## reaction Hf(NH2)Cp2* → HfCp2* + NH2* on Hf/N-terminated HfN(100)
rev-vdW-DF2 results
transition-state Hf–N bond length for the bond being broken: 3.25 Å
magnitude of the imaginary vibrational wavenumber at the saddle point, slab kept rigid: 218 1/cm
net charge on the adsorbate at the saddle point (Bader partitioning): -0.64 e
ZPE correction to Ea,fwd: 0.08 eV